Relaxed structures from a DFT study of interstitial Ga near the interface of amorphous SiO2 on amorphous InGaZnO4 (model 2)

They can include metastable forms and reference structures, such as a clean host or a free molecule. Learned potentials proposed many of the starting structures, and made any amorphous part.

A periodic cell (Ga21In20O150Si35Zn20, net moment 1 μB), relaxed in r2SCAN:
246
Lattice="11 0 0 0 11 0 0 0 26.7144" pbc="T T T"
In 0.033 9.048 0.045
O 3.501 9.062 0.138
Zn 9.02 1.115 0.221
O 7.007 1.469 0.181
In 8.576 5.974 0.188
O 7.197 4.044 0.463
Zn 10.709 3.484 0.609
O 6.7 6.964 0.619
O 6.805 9.586 0.951
O 9.761 10.502 0.996
Ga 2.562 10.537 1.119
O 9.71 7.714 1.185
Zn 2.656 7.568 1.25
Zn 6.082 0.401 1.492
O 3.975 6.237 1.628
O 9.495 2.384 1.747
Zn 2.331 2.541 1.741
O 4.24 0.022 1.824
O 1.431 9.175 1.8
O 0.995 4.052 2.001
O 1.608 0.842 2.15
O 9.088 5.296 2.118
In 8.516 9.202 2.273
Zn 10.7 6.547 2.403
Zn 10.548 0.731 2.453
In 7.858 3.427 2.531
In 5.721 6.657 2.563
O 3.596 3.341 2.865
O 1.498 6.829 2.908
O 6.554 1.858 3.173
In 2.849 5.23 3.164
O 7.476 7.611 3.406
Ga 4.514 10.215 3.488
O 8.916 10.81 3.527
O 6.724 5.032 3.601
Ga 1.602 8.58 3.643
O 3.503 8.707 3.683
O 6.337 10.178 3.718
In 0.047 3.626 3.814
Ga 8.474 5.934 3.871
Zn 4.783 2.357 3.985
O 0.131 1.638 4.224
Zn 1.887 0.827 4.287
Ga 7.33 0.644 4.444
O 9.097 4.05 4.388
O 4.428 6.243 4.385
O 10.057 6.733 4.403
O 3.833 0.61 4.491
O 0.89 10.011 4.61
O 1.558 4.641 5.047
Zn 10.062 0.097 5.147
Zn 6.876 8.655 5.093
Ga 5.706 5.124 5.308
Ga 3.699 7.692 5.441
O 4.554 3.61 5.545
O 1.776 7.773 5.53
O 8.61 1.361 5.62
O 5.011 9.008 5.921
Ga 2.757 3.607 6.115
In 0.235 6.329 6.124
O 6.647 6.731 6.075
O 8.289 9.572 6.071
O 6.164 0.966 6.178
O 2.328 1.794 6.257
In 9.023 3.255 6.416
O 7.011 4.224 6.394
In 4.288 0.07 6.507
Ga 1.068 9.481 6.461
O 10.961 10.975 6.923
O 3.983 6.657 7.01
O 9.527 5.313 7.104
O 2.675 9.878 7.249
Zn 7.852 0.397 7.278
Zn 6.133 2.683 7.257
Ga 7.711 5.798 7.306
Ga 0.87 1.486 7.413
O 10.877 3.029 7.416
O 10.85 8.315 7.428
Zn 5.562 7.755 7.465
Ga 9.029 8.839 7.556
O 2.812 4.109 7.872
O 8.027 2.27 8.116
O 1.064 6.093 8.181
Ga 2.968 5.946 8.348
O 8.172 7.409 8.337
O 4.416 0.625 8.565
Zn 0.007 4.502 8.687
O 8.362 10.133 8.761
Zn 3.333 2.503 8.852
O 5.396 3.061 8.995
O 5.408 8.753 9.024
O 1.658 1.432 9.08
O 7.175 5.245 9.053
Ga 0.654 7.817 9.215
In 3.524 9.72 9.162
O 2.57 7.749 9.536
Ga 8.589 2.705 9.797
O 4.153 5.75 9.802
Ga 8.697 6.178 9.798
Ga 5.641 4.644 9.91
O 0.502 9.578 10.017
Zn 9.832 10.575 9.988
O 9.477 4.389 10.143
O 9.95 1.51 10.152
O 10.313 7.074 10.218
In 7.024 8.956 10.278
In 5.258 1.338 10.422
Ga 0.681 2 10.508
O 3.672 2.646 10.833
O 1.029 3.823 10.815
O 3.492 10.614 11.046
O 7.348 2.164 11.09
Ga 3.688 7.096 11.11
O 7.873 7.131 11.166
O 6.096 10.627 11.312
O 8.735 9.751 11.501
Ga 2.731 3.931 11.638
O 5.896 4.748 11.745
In 1.565 10.13 11.726
O 5.295 7.872 11.847
Zn 10.566 4.686 11.9
O 0.899 1.114 12.092
O 2.969 5.703 12.22
In 9.657 7.959 12.225
O 2.704 8.287 12.267
In 7.657 0.416 12.409
Zn 6.92 3.398 12.658
In 4.407 9.662 12.737
O 10.773 6.312 12.84
In 6.685 6.427 12.756
Zn 1.46 7.062 13.146
O 0.299 9.08 13.293
O 2.601 3.432 13.415
O 6.205 1.836 13.478
O 8.075 4.746 13.529
O 10.341 3.474 13.604
O 8.164 7.6 13.822
O 2.437 10.516 13.789
O 8.98 0.744 13.858
In 0.963 2.117 13.88
In 3.474 5.101 14.235
O 5.595 10.477 14.2
O 5.286 6.241 14.406
Si 1.136 9.874 14.472
Si 9.176 4.11 14.568
Si 5.626 0.997 14.747
O 0.171 0.088 15.002
Si 9.529 0.004 15.149
O 2.173 6.517 15.063
O 4.173 1.562 15.213
Si 8.17 8.127 15.348
O 8.975 9.513 15.345
O 8.304 3.054 15.447
O 4.029 8.255 15.612
O 1.655 2.496 15.728
O 9.862 5.034 15.739
Si 5.305 7.26 15.699
O 1.437 8.932 15.747
O 6.606 8.172 15.799
Si 2.521 7.78 16.032
O 6.602 1.166 16.051
Si 3.185 2.441 16.116
O 3.901 4.013 16.143
O 9.194 0.808 16.505
Si 7.987 1.877 16.499
O 8.864 7.25 16.501
O 5.108 6.25 16.956
Si 9.41 5.852 17.063
Si 4.664 4.771 17.416
O 2.546 7.516 17.616
O 3.204 1.985 17.656
O 5.929 3.925 17.877
O 8.263 5.084 17.915
O 7.97 2.44 18.018
O 10.578 6.188 18.139
O 0.782 0.799 18.366
Si 7.414 3.86 18.522
O 3.646 4.852 18.645
Si 2.045 1.795 18.756
O 1.409 3.202 19.241
Si 2.58 7.934 19.175
O 9.892 9.789 19.21
O 2.997 9.473 19.426
Si 10.877 0.072 19.512
Si 10.867 6.562 19.693
O 1.137 7.55 19.774
O 2.909 1.103 19.945
O 3.652 7.066 20.003
O 7.383 3.921 20.142
Si 3.798 5.475 20.138
O 9.94 1.162 20.288
O 9.694 7.442 20.414
O 0.13 5.161 20.492
Si 2.568 10.625 20.492
Si 1.266 4.003 20.64
Si 9.304 9.011 20.554
O 0.97 10.535 20.597
O 5.254 5.274 20.745
O 7.708 9.068 20.911
O 2.657 4.757 21.021
Si 6.491 4.48 21.372
Si 9.389 0.624 21.723
O 7.762 0.574 21.79
O 0.995 2.876 21.77
O 9.82 10.013 21.783
O 3.206 10.495 21.943
Si 7.247 10.051 22.15
O 5.878 3.284 22.264
O 7.313 5.522 22.29
O 5.661 9.859 22.277
O 10.018 1.544 22.887
Si 4.417 10.607 22.979
Si 0.45 2.264 23.156
O 4.933 1.089 23.338
O 8.835 7.5 23.334
O 9.628 5.044 23.39
Si 8.319 5.978 23.461
Si 5.31 2.621 23.608
O 7.865 9.824 23.644
O 1.354 1.207 24.006
O 3.925 3.301 24.168
O 0.443 3.482 24.204
O 0.947 6.018 24.264
Si 8.889 8.781 24.348
O 3.883 9.924 24.334
Si 10.788 4.906 24.492
O 6.46 2.844 24.748
O 3.223 7.363 24.803
O 10.338 9.229 24.812
O 7.638 5.804 24.929
Ga 5.676 5.791 25.307
Si 2.058 6.374 25.389
O 5.576 8.357 25.449
Si 3.971 8.705 25.37
Si 1.188 1.25 25.639
Si 3.444 3.488 25.707
O 8.14 8.35 25.749
O 2.722 4.933 25.885
O 10.226 4.914 26.03
O 10.762 1.81 26.165
O 2.348 2.351 26.228
O 1.541 10.801 26.255
Si 6.37 2.895 26.384
O 1.306 7.155 26.579
Si 6.75 8.42 26.562
O 4.742 3.117 26.654

A periodic cell (Ga21In20O150Si35Zn20, net moment 1 μB), relaxed in r2SCAN:
246
Lattice="11 0 0 0 11 0 0 0 26.7144" pbc="T T T"
O 7.008 1.466 0.145
In 8.397 5.85 0.122
In 0.026 9.026 0.074
O 3.499 9.061 0.134
Zn 9.023 1.13 0.232
O 7.239 3.991 0.506
Zn 10.689 3.525 0.619
O 6.707 7 0.747
O 6.828 9.593 0.952
O 9.773 10.523 0.988
Ga 2.57 10.532 1.116
O 9.727 7.753 1.237
Zn 2.667 7.567 1.256
Zn 6.072 0.375 1.416
O 3.957 6.236 1.677
O 4.247 0.024 1.822
O 9.512 2.389 1.764
Zn 2.325 2.551 1.752
O 1.448 9.177 1.808
O 0.992 4.063 2.013
O 9.059 5.308 2.093
O 1.618 0.844 2.151
In 8.515 9.185 2.269
Zn 10.555 0.722 2.447
Zn 10.69 6.523 2.363
In 7.867 3.416 2.56
In 5.712 6.653 2.593
O 3.577 3.339 2.898
O 1.476 6.824 2.921
O 6.554 1.854 3.179
In 2.837 5.236 3.187
O 7.471 7.611 3.462
Ga 4.517 10.217 3.485
O 8.913 10.793 3.528
O 6.723 5.025 3.626
Ga 1.598 8.57 3.643
O 3.502 8.712 3.707
In 0.046 3.614 3.818
Ga 8.473 5.945 3.849
O 6.329 10.16 3.75
Zn 4.79 2.354 3.987
O 0.135 1.627 4.23
Zn 1.889 0.814 4.278
Ga 7.33 0.629 4.429
O 9.1 4.042 4.388
O 4.425 6.24 4.418
O 10.06 6.705 4.409
O 3.83 0.608 4.491
O 0.885 10.001 4.614
Zn 10.061 0.089 5.143
O 1.552 4.627 5.064
Zn 6.865 8.649 5.117
Ga 5.71 5.119 5.325
Ga 3.694 7.693 5.46
O 1.769 7.767 5.542
O 8.6 1.346 5.615
O 4.56 3.599 5.564
O 5.005 8.999 5.959
Ga 2.761 3.592 6.122
In 0.235 6.32 6.119
O 6.632 6.719 6.122
O 8.278 9.566 6.098
O 6.154 0.959 6.192
O 2.332 1.779 6.272
In 9.008 3.239 6.408
O 7.013 4.213 6.415
In 4.279 0.064 6.508
Ga 1.06 9.469 6.463
O 10.951 10.962 6.929
O 3.961 6.655 7.034
O 9.525 5.299 7.126
Zn 7.839 0.379 7.271
Zn 6.121 2.67 7.263
Ga 7.707 5.784 7.333
O 2.662 9.876 7.258
Ga 0.866 1.472 7.414
O 10.863 3.007 7.409
O 10.847 8.304 7.444
Zn 5.545 7.74 7.493
Ga 9.029 8.828 7.571
O 2.806 4.089 7.882
O 8.025 2.252 8.121
O 1.055 6.081 8.189
Ga 2.956 5.922 8.361
O 8.18 7.399 8.369
O 4.405 0.609 8.575
Zn 10.957 4.506 8.643
O 8.36 10.123 8.779
Zn 3.324 2.484 8.862
O 5.394 3.044 9.008
O 1.64 1.425 9.091
O 7.171 5.236 9.085
O 5.396 8.724 9.064
Ga 0.651 7.8 9.224
In 3.514 9.703 9.164
O 2.564 7.734 9.555
Ga 8.585 2.698 9.796
O 4.138 5.724 9.821
Ga 8.699 6.17 9.82
Ga 5.631 4.626 9.927
O 0.508 9.564 10.028
Zn 9.847 10.564 9.98
O 9.48 4.379 10.149
O 9.933 1.499 10.188
O 10.322 7.056 10.25
In 7.042 8.951 10.273
In 5.253 1.312 10.424
Ga 0.669 1.992 10.521
O 3.671 2.624 10.847
O 1.028 3.8 10.866
O 7.345 2.165 11.099
Ga 3.682 7.086 11.113
O 3.498 10.603 11.054
O 7.877 7.125 11.193
O 6.11 10.611 11.337
O 8.755 9.742 11.513
Ga 2.736 3.912 11.652
In 1.57 10.118 11.737
O 5.872 4.734 11.773
Zn 10.572 4.69 11.899
O 5.285 7.842 11.877
O 0.891 1.095 12.105
O 2.95 5.694 12.229
In 9.657 7.949 12.243
O 2.702 8.279 12.283
In 7.701 0.425 12.383
Zn 6.898 3.38 12.67
In 4.427 9.654 12.728
In 6.679 6.414 12.766
O 10.756 6.297 12.881
Zn 1.449 7.053 13.136
O 0.298 9.064 13.321
O 2.623 3.415 13.438
O 6.227 1.797 13.497
O 10.336 3.463 13.627
O 8.056 4.728 13.557
O 2.437 10.511 13.808
O 8.969 0.723 13.892
In 0.966 2.112 13.879
O 8.152 7.585 13.861
In 3.481 5.106 14.222
O 5.564 10.441 14.248
O 5.294 6.235 14.448
Si 1.14 9.865 14.488
Si 9.166 4.095 14.579
Si 5.632 0.966 14.759
O 0.172 0.072 15.03
O 2.176 6.508 15.078
O 4.188 1.562 15.228
Si 9.534 10.984 15.171
Si 8.168 8.115 15.38
O 8.98 9.495 15.393
O 8.302 3.04 15.472
O 1.651 2.474 15.74
Si 5.309 7.25 15.734
O 4.032 8.242 15.682
O 9.845 5.02 15.764
O 1.443 8.93 15.775
O 6.609 8.163 15.87
Si 2.513 7.766 16.044
O 6.605 1.133 16.074
Si 3.185 2.436 16.108
O 3.892 4.014 16.148
O 9.2 0.787 16.533
Si 7.989 1.851 16.506
O 8.854 7.243 16.552
O 5.123 6.242 17.008
Si 9.397 5.833 17.083
Si 4.662 4.748 17.418
O 2.51 7.482 17.636
O 3.21 1.991 17.659
O 5.92 3.894 17.88
O 8.242 5.08 17.947
O 7.972 2.416 18.031
O 10.561 6.163 18.174
O 0.782 0.801 18.374
Si 7.404 3.829 18.527
O 3.649 4.83 18.659
Si 2.052 1.797 18.752
Si 2.548 7.916 19.18
O 9.893 9.788 19.25
O 1.419 3.196 19.26
O 3.017 9.442 19.438
Si 10.888 0.079 19.522
Si 10.86 6.533 19.72
O 1.121 7.54 19.813
Ga 6.231 7.929 19.795
O 2.914 1.084 19.935
O 3.645 7.05 20.008
O 7.361 3.89 20.143
Si 3.798 5.442 20.147
O 9.959 1.158 20.316
O 9.68 7.434 20.433
O 0.143 5.146 20.523
Si 2.579 10.614 20.494
Si 9.373 9.014 20.611
O 0.981 10.506 20.591
Si 1.274 3.981 20.669
O 5.289 5.332 20.721
O 2.674 4.736 21.044
O 7.731 9.073 20.968
Si 6.501 4.476 21.386
O 7.789 0.579 21.816
Si 9.42 0.642 21.761
O 1.009 2.851 21.784
O 9.832 10.017 21.831
O 3.247 10.471 21.924
O 5.837 3.296 22.244
O 7.344 5.533 22.241
O 5.689 9.852 22.267
Si 7.278 10.091 22.261
O 10.034 1.558 22.919
Si 4.428 10.607 22.999
Si 0.466 2.29 23.198
O 4.954 1.093 23.311
O 8.721 7.51 23.338
O 9.639 5.114 23.389
Si 8.255 5.955 23.532
Si 5.316 2.635 23.616
O 7.894 9.859 23.725
O 1.376 1.237 24.03
O 3.94 3.316 24.172
O 0.439 3.525 24.204
O 0.976 6.03 24.27
O 3.89 9.915 24.329
Si 8.872 8.728 24.412
Si 10.782 4.954 24.507
O 6.48 2.834 24.728
O 3.266 7.362 24.791
O 10.341 9.159 24.823
O 7.563 5.701 24.93
Si 2.098 6.392 25.387
Si 4.013 8.689 25.381
O 5.606 8.425 25.464
Si 1.207 1.277 25.671
Si 3.473 3.518 25.718
O 8.145 8.29 25.801
O 2.791 4.97 25.881
O 10.224 4.946 26.042
O 10.778 1.844 26.172
O 2.374 2.38 26.243
O 1.553 10.821 26.26
Si 6.394 2.913 26.363
O 4.782 3.174 26.64
O 1.334 7.161 26.578
Si 6.736 8.376 26.596

A periodic cell (Ga21In20O150Si35Zn20, charge +2, net moment 1 μB), relaxed in r2SCAN:
246
Lattice="11 0 0 0 11 0 0 0 26.7144" pbc="T T T"
In 0.116 9.1 0.043
In 8.882 6.252 0.141
O 3.512 9.06 0.127
Zn 8.986 1.089 0.188
O 6.971 1.4 0.207
O 6.886 4.023 0.384
Zn 10.672 3.462 0.589
O 6.736 6.893 0.621
O 6.826 9.503 1.01
O 9.771 10.51 0.998
Ga 2.594 10.556 1.115
Zn 2.708 7.563 1.219
O 9.852 7.777 1.273
Zn 6.13 0.344 1.603
O 4.101 6.258 1.599
O 9.413 2.399 1.686
Zn 2.289 2.583 1.7
O 4.257 0.02 1.841
O 1.475 9.193 1.806
O 0.932 4.093 1.994
O 9.044 5.336 2.033
O 1.616 0.871 2.129
In 8.576 9.248 2.304
Zn 10.547 0.779 2.431
Zn 10.81 6.472 2.416
In 7.848 3.478 2.527
In 5.747 6.768 2.664
O 3.578 3.359 2.817
O 1.606 6.839 2.871
O 6.557 1.925 3.197
In 2.925 5.253 3.168
O 7.532 7.664 3.416
Ga 4.517 10.245 3.521
O 8.924 10.873 3.529
O 6.753 5.091 3.601
Ga 1.642 8.596 3.634
O 3.545 8.714 3.687
O 6.356 10.254 3.683
In 0.081 3.654 3.846
Ga 8.519 5.953 3.838
Zn 4.762 2.39 3.968
O 0.133 1.663 4.189
Zn 1.892 0.853 4.282
O 9.113 4.072 4.338
O 10.136 6.7 4.337
O 4.452 6.286 4.386
O 3.843 0.644 4.508
Ga 7.337 0.714 4.476
O 0.92 10.031 4.594
O 1.572 4.679 5.034
Zn 10.068 0.121 5.147
Zn 6.911 8.712 5.119
Ga 5.719 5.15 5.319
O 4.527 3.671 5.488
Ga 3.711 7.737 5.458
O 1.786 7.786 5.505
O 8.641 1.418 5.63
O 5.049 9.05 5.895
O 8.356 9.602 6.043
Ga 2.757 3.649 6.125
In 0.242 6.366 6.149
O 6.651 6.766 6.054
O 6.199 0.994 6.18
O 2.312 1.844 6.223
In 9.045 3.314 6.426
O 7.009 4.244 6.383
In 4.322 0.099 6.522
Ga 1.087 9.518 6.452
O 10.988 0.015 6.9
O 9.51 5.374 6.977
O 4.003 6.688 6.997
O 2.713 9.875 7.22
Zn 7.915 0.446 7.303
Zn 6.189 2.7 7.292
Ga 7.722 5.841 7.286
Ga 0.871 1.536 7.402
O 10.911 3.104 7.408
O 10.871 8.343 7.402
Zn 5.585 7.781 7.466
Ga 9.047 8.869 7.562
O 2.824 4.154 7.876
O 8.06 2.315 8.117
O 1.068 6.107 8.17
O 8.184 7.432 8.313
Ga 2.984 6.007 8.352
O 4.425 0.654 8.56
O 8.38 10.16 8.748
Zn 3.354 2.537 8.849
Zn 0.171 4.46 8.812
O 5.405 3.087 8.992
O 7.202 5.259 9.02
O 5.423 8.801 9
O 1.68 1.465 9.05
Ga 0.662 7.848 9.213
In 3.528 9.744 9.165
O 2.576 7.762 9.503
Ga 8.61 2.719 9.818
O 4.196 5.799 9.776
Ga 8.714 6.19 9.79
Ga 5.67 4.676 9.898
O 0.512 9.61 9.994
Zn 9.818 10.584 10.026
O 9.98 1.522 10.11
O 9.494 4.405 10.138
O 10.31 7.11 10.191
In 6.997 8.952 10.316
In 5.27 1.369 10.435
Ga 0.709 1.984 10.502
O 1.034 3.837 10.749
O 3.67 2.656 10.821
O 3.483 10.622 11.041
O 7.358 2.163 11.086
Ga 3.715 7.098 11.117
O 7.874 7.127 11.154
O 6.08 10.647 11.297
O 8.71 9.751 11.501
Ga 2.728 3.938 11.631
O 5.921 4.758 11.722
In 1.56 10.126 11.727
O 5.318 7.901 11.831
Zn 10.549 4.667 11.918
O 0.91 1.119 12.086
O 2.997 5.698 12.204
In 9.65 7.961 12.233
O 2.711 8.281 12.242
In 7.607 0.4 12.459
Zn 6.935 3.407 12.657
O 10.786 6.316 12.798
In 6.692 6.426 12.765
In 4.386 9.669 12.755
Zn 1.471 7.053 13.14
O 0.299 9.079 13.269
O 2.555 3.438 13.392
O 6.177 1.865 13.47
O 8.086 4.756 13.511
O 10.336 3.48 13.595
O 8.994 0.755 13.834
O 8.166 7.601 13.812
O 2.439 10.494 13.781
In 0.938 2.108 13.892
In 3.461 5.072 14.248
O 5.633 10.502 14.161
O 5.268 6.228 14.383
Si 1.129 9.862 14.467
Si 9.171 4.119 14.569
Si 5.619 1.016 14.747
O 0.167 0.084 14.984
O 2.16 6.506 15.032
Si 9.521 0.012 15.137
O 4.151 1.54 15.209
Si 8.16 8.132 15.343
O 8.953 9.525 15.318
O 8.295 3.058 15.43
O 4.012 8.239 15.593
O 1.646 2.493 15.725
O 9.85 5.045 15.735
Si 5.291 7.244 15.686
O 1.419 8.912 15.732
O 6.59 8.16 15.771
O 6.597 1.184 16.043
Si 2.506 7.76 16.019
Si 3.171 2.416 16.129
O 3.891 3.986 16.146
O 9.19 0.819 16.49
Si 7.984 1.891 16.499
O 8.861 7.264 16.494
O 5.093 6.228 16.935
Si 9.389 5.86 17.063
Si 4.652 4.756 17.42
O 2.521 7.47 17.594
O 3.178 1.943 17.662
O 5.913 3.91 17.89
O 8.227 5.1 17.898
O 7.975 2.456 18.016
O 10.549 6.179 18.147
O 0.74 0.781 18.374
Si 7.402 3.869 18.526
O 3.632 4.84 18.645
Si 2.014 1.766 18.762
Si 2.553 7.907 19.15
O 1.394 3.184 19.231
O 9.84 9.766 19.229
O 2.948 9.456 19.367
Si 10.835 0.047 19.515
Si 10.845 6.542 19.701
O 1.118 7.525 19.766
O 2.866 1.07 19.961
O 3.633 7.059 19.989
Si 3.776 5.468 20.137
O 7.376 3.943 20.151
O 9.898 1.131 20.303
O 9.682 7.417 20.447
O 0.105 5.138 20.496
Si 2.526 10.576 20.465
Si 1.249 3.987 20.625
Si 9.28 8.983 20.576
O 0.928 10.495 20.593
O 5.228 5.271 20.763
O 2.635 4.744 21.017
O 7.689 9.019 20.966
Si 6.447 4.447 21.377
Si 9.357 0.597 21.738
O 7.732 0.534 21.849
O 0.975 2.855 21.755
O 9.792 9.986 21.817
O 3.172 10.374 21.907
O 5.824 3.213 22.216
Si 7.231 10.007 22.195
O 5.649 9.82 22.329
O 7.228 5.431 22.401
O 9.981 1.537 22.894
Si 4.359 10.543 22.955
Si 0.424 2.242 23.128
O 4.782 1.058 23.298
O 8.767 7.415 23.426
Si 5.221 2.57 23.544
O 9.574 5 23.456
Si 8.238 5.896 23.544
O 7.85 9.772 23.705
O 1.308 1.166 23.986
O 3.876 3.323 24.125
O 0.448 3.458 24.191
O 0.974 5.996 24.247
O 3.849 9.871 24.327
Si 8.894 8.735 24.365
Si 10.811 4.888 24.467
O 6.362 2.725 24.719
O 3.295 7.292 24.833
O 10.348 9.158 24.833
O 7.624 5.723 25.07
Si 2.083 6.35 25.379
Si 3.997 8.668 25.364
O 5.606 8.356 25.47
Si 1.12 1.225 25.607
Si 3.357 3.435 25.65
O 8.193 8.283 25.824
O 2.749 4.916 25.904
O 10.294 4.931 26.031
O 10.691 1.778 26.136
Ga 6.04 5.509 26.125
O 2.223 2.363 26.198
Si 6.223 2.719 26.339
O 1.525 10.799 26.261
O 4.608 2.933 26.606
O 1.33 7.145 26.569
Si 6.755 8.397 26.57

A periodic cell (Ga21In20O150Si35Zn20, charge +3), relaxed in r2SCAN:
246
Lattice="11 0 0 0 11 0 0 0 26.7144" pbc="T T T"
In 0.095 9.116 0.027
O 3.471 8.998 0.141
Zn 9.058 1.174 0.196
O 6.963 1.558 0.163
In 8.804 6.27 0.217
O 6.989 4.123 0.5
Zn 10.701 3.54 0.674
O 6.834 7.018 0.814
O 6.808 9.621 0.98
O 9.767 10.55 0.956
Zn 2.75 7.443 1.117
Ga 2.598 10.527 1.119
O 4.449 6.177 1.179
O 9.856 7.806 1.304
Zn 6.134 0.462 1.531
O 9.44 2.428 1.727
Zn 2.35 2.561 1.677
O 4.279 0.045 1.79
O 1.446 9.188 1.802
O 1.648 0.873 2.126
O 1.005 4.071 2.076
O 9.117 5.339 2.079
In 8.565 9.284 2.293
Zn 10.582 0.764 2.428
Zn 10.895 6.522 2.395
O 3.742 3.401 2.62
In 7.857 3.492 2.568
O 1.787 6.784 2.734
In 5.746 6.858 2.75
O 6.569 1.905 3.169
In 2.86 5.097 3.31
O 7.587 7.694 3.471
Ga 4.574 10.259 3.469
O 8.96 10.888 3.518
O 6.766 5.13 3.595
Ga 1.735 8.578 3.581
O 3.663 8.676 3.555
O 6.398 10.239 3.702
Ga 8.569 5.979 3.84
Zn 4.76 2.379 3.912
In 0.023 3.616 3.865
O 0.153 1.633 4.197
Zn 1.911 0.827 4.283
O 4.423 6.27 4.292
O 10.241 6.659 4.304
O 9.083 4.072 4.367
O 3.871 0.637 4.471
Ga 7.347 0.715 4.478
O 1.01 10.006 4.571
O 1.567 4.614 5.037
Zn 6.933 8.732 5.15
Zn 10.068 0.11 5.152
O 4.442 3.72 5.347
Ga 5.722 5.126 5.301
O 1.834 7.737 5.404
Ga 3.735 7.722 5.44
O 8.648 1.419 5.629
O 5.049 9.029 5.871
O 6.628 6.74 6.033
O 8.399 9.605 6.044
O 6.204 0.986 6.178
O 2.344 1.797 6.233
Ga 2.754 3.605 6.163
In 0.247 6.364 6.166
O 6.966 4.206 6.388
Ga 1.114 9.512 6.423
In 4.321 0.097 6.512
In 9.046 3.305 6.457
O 9.487 5.37 6.923
O 4.019 6.631 6.945
O 0.01 10.998 6.874
O 2.742 9.826 7.197
Zn 7.942 0.422 7.309
Zn 6.228 2.65 7.349
Ga 7.704 5.824 7.274
Ga 0.878 1.518 7.408
O 10.949 3.108 7.382
O 10.909 8.322 7.362
Zn 5.579 7.753 7.465
Ga 9.076 8.85 7.567
O 2.863 4.131 7.891
O 8.088 2.293 8.131
O 1.086 6.075 8.145
Ga 3.007 5.999 8.345
O 8.194 7.41 8.28
O 4.435 0.641 8.553
O 8.409 10.138 8.746
Zn 0.214 4.427 8.842
Zn 3.371 2.505 8.868
O 1.691 1.446 9.047
O 5.42 3.063 9.02
O 7.216 5.239 9.007
O 5.439 8.79 8.982
Ga 0.686 7.841 9.209
In 3.544 9.732 9.163
O 2.593 7.739 9.467
Ga 8.627 2.696 9.845
O 4.231 5.805 9.757
Ga 8.727 6.173 9.776
Ga 5.69 4.663 9.905
O 0.533 9.601 9.979
O 10.006 1.504 10.089
O 9.511 4.388 10.128
Zn 9.824 10.566 10.05
O 10.319 7.104 10.155
In 6.994 8.928 10.333
In 5.272 1.35 10.466
Ga 0.729 1.962 10.51
O 1.048 3.821 10.74
O 3.666 2.63 10.833
O 3.498 10.607 11.038
O 7.372 2.139 11.1
Ga 3.742 7.076 11.122
O 7.889 7.105 11.142
O 6.088 10.627 11.299
O 8.713 9.735 11.507
Ga 2.737 3.921 11.644
O 5.938 4.745 11.72
In 1.574 10.112 11.726
O 5.34 7.894 11.825
Zn 10.556 4.649 11.923
O 0.923 1.104 12.092
O 3.023 5.679 12.201
In 9.66 7.948 12.232
O 2.727 8.262 12.221
In 7.591 0.368 12.496
Zn 6.951 3.393 12.666
O 10.81 6.311 12.768
In 6.712 6.41 12.769
In 4.391 9.651 12.771
Zn 1.489 7.045 13.15
O 0.313 9.064 13.26
O 2.551 3.43 13.401
O 6.157 1.868 13.47
O 8.107 4.755 13.491
O 10.348 3.478 13.595
O 9.009 0.777 13.824
O 8.177 7.6 13.805
O 2.453 10.469 13.774
In 0.938 2.098 13.902
O 5.672 10.499 14.147
In 3.469 5.057 14.263
O 5.275 6.22 14.373
Si 1.135 9.851 14.463
Si 9.182 4.123 14.564
Si 5.624 1.011 14.755
O 0.172 0.076 14.971
O 2.174 6.502 15.041
Si 9.524 0.028 15.132
O 4.148 1.494 15.228
Si 8.169 8.14 15.335
O 8.928 9.552 15.295
O 8.292 3.072 15.42
O 4.024 8.238 15.578
O 1.652 2.47 15.733
O 9.859 5.057 15.722
Si 5.296 7.232 15.68
O 1.423 8.905 15.727
O 6.602 8.138 15.771
O 6.608 1.193 16.043
Si 2.519 7.765 16.025
Si 3.175 2.388 16.143
O 3.91 3.953 16.14
O 9.203 0.843 16.483
Si 7.991 1.91 16.5
O 8.906 7.295 16.477
O 5.077 6.214 16.921
Si 9.395 5.877 17.048
Si 4.636 4.746 17.422
O 2.541 7.513 17.605
O 3.176 1.933 17.682
O 5.893 3.925 17.944
O 8.201 5.133 17.852
O 7.979 2.491 18.011
O 10.545 6.169 18.148
O 0.746 0.757 18.4
Si 7.406 3.906 18.525
O 3.567 4.846 18.605
Si 2.012 1.753 18.782
O 1.368 3.164 19.243
Si 2.555 7.914 19.172
O 9.848 9.76 19.247
O 2.961 9.452 19.439
Si 10.842 0.036 19.547
Si 10.837 6.537 19.701
O 1.112 7.517 19.766
O 2.862 1.073 19.992
O 3.625 7.042 19.998
Si 3.736 5.446 20.106
O 7.43 4.017 20.152
O 9.903 1.115 20.343
O 0.077 5.133 20.503
O 9.675 7.405 20.454
Si 2.526 10.585 20.517
Si 1.218 3.982 20.626
Si 9.277 8.968 20.58
O 0.928 10.492 20.637
O 5.19 5.193 20.691
O 2.606 4.736 21.01
O 7.684 9.003 20.963
Si 6.418 4.428 21.346
Si 9.365 0.564 21.772
O 0.938 2.872 21.777
O 9.784 9.949 21.84
O 7.74 0.512 21.885
O 3.16 10.425 21.979
O 5.854 3.117 22.114
Si 7.227 9.983 22.194
O 5.641 9.814 22.312
O 7.012 5.421 22.482
O 9.993 1.485 22.946
Si 4.387 10.554 22.983
Si 0.39 2.278 23.153
O 4.851 1.045 23.377
Si 5.276 2.572 23.488
O 8.595 7.289 23.581
Si 7.888 5.841 23.744
O 7.824 9.716 23.711
O 9.19 4.87 23.756
O 1.355 1.282 24.022
O 3.914 3.349 24.011
O 0.316 3.526 24.181
O 0.697 6.077 24.215
Si 8.842 8.671 24.392
O 3.933 9.891 24.383
Si 10.598 4.904 24.517
O 6.422 2.809 24.66
O 3.146 7.368 24.73
O 10.32 9.065 24.819
O 7.112 5.765 25.218
Si 1.909 6.431 25.242
Si 3.96 8.642 25.362
Si 3.37 3.587 25.501
Si 1.238 1.295 25.641
O 5.535 8.207 25.577
O 2.622 4.995 25.687
O 8.165 8.297 25.882
O 10.221 4.97 26.126
O 10.849 1.878 26.243
O 2.453 2.386 26.183
Si 6.336 2.923 26.268
O 1.58 10.834 26.251
O 4.768 3.601 26.43
O 1.273 7.163 26.535
Si 6.73 8.435 26.617
Ga 5.789 5.566 26.706
